Computed values

compound  symmetry  case  functional  remark  result
MgZnSe2  P-4m2  -  r2SCAN  -  E_form -1.1 eV per atom
CuGa3P2Te2  P-4m2  -  PBEsol  -  Voigt–Reuss–Hill shear modulus 35.68 GPa; Young's modulus (Voigt–Reuss–Hill average) 91.33 GPa; elastic modulus C11 124.2 GPa; elastic modulus C12 30.08 GPa; elastic modulus C13 52.62 GPa
ordered Si0.5Sn0.5  Fmmm  +0.8% biaxial strain parallel to (010)  r2SCAN  -  maximum distance from Si to its first-shell neighbors 2.631 angstrom; lattice strain Δd/d0 of the (010) planes -0.630 %
rubidium hexachloroplumbate(IV) (Rb2PbCl6)  P-3m1  -  HSE06  -  ρ_calc 3.387 g/cm^3; average distance from each atom to its closest neighbor 2.755 angstrom; unit cell dimension a 7.294 angstrom; lattice parameter c 6.287 angstrom; mean distance d_avg of the 12 nearest atoms from the Rb site 3.720 angstrom
theta-aluminium oxide  -  -  r2SCAN  -  shortest center-to-vertex distance in the Al coordination polyhedron 1.754 angstrom; maximum distance from Al to its first-shell neighbors 1.997 angstrom
Cs2MgH4  I4/mmm  -  PBEsol  without LO-TO splitting  ω_max(Γ) 1030 1/cm
Ba2Lu2O5  P4/mmm  +3% biaxial strain in the (001) plane  r2SCAN  without LO-TO splitting  ω_max(Γ) 746 1/cm
CaZn2PCl3  Pm  -  GW (G₀W₀@HSE06)  -  theoretical bandgap 3.8 eV
AsGa3N4  R3m  -  PBEsol  -  N(E) within ~0.2 eV of EF 0.458 states/eV per atom
Sr2Mn2OTe2F2  I4/mmm  -  HSE06  -  min. optical phonon freq. at Γ (imag. as negative) 71.69 1/cm
ordered CdS0.25Se0.25Te0.5  I-42m  -  Stillinger-Weber (force field)  -  min. optical phonon freq. at Γ (imag. as negative) 90.30 1/cm
ordered Sn0.5Si0.5O2  I41/a  -  r2SCAN  without LO-TO splitting  ω_max(Γ) 910 1/cm